First-principles data

crystal  system  theory  remark  result
OH-terminated α-cristobalite SiO2(101) with 4.9 OH nm⁻² as single silanols  reaction O-AlBr2* + H → O-AlBr* + HBr (ligand's removal by a hydrogen atom; following O-H* + AlBr3 → O-AlBr2* + HBr; the grafted Al is bonded to one O and one OH of the surface), 1.63 nm² cell  HSE06-D3(BJ)//r2SCAN+rVV10  -  post-reaction slab LUMO (vs. vacuum, any volatile product removed) -2.80 eV
elementary step AlHF* → AlF* + H* at the Al/Ni-terminated (110) surface of NiAl  -  harmonic transition-state theory on r2SCAN+rVV10//rev-vdW-DF2  the same calculation in rev-vdW-DF2 missed its lab check on barriers  log10 of the forward rate coefficient in s⁻¹ at 200 °C 12.8; log10 of the forward rate coefficient in s⁻¹ at 300 °C 12.9; log10 of the forward rate coefficient in s⁻¹ at 400 °C 12.9; log10 of the backward rate constant in site⁻¹ s⁻¹ at 300 °C and unit coverages 10.9